{"compound": "C10H16ClNO4", "space_group": "P21/m, #11", "method": "HSE06", "calculated Eg^dir [eV]": 5.29, "calculated energy gap including spin-orbit interaction [eV]": 5.20}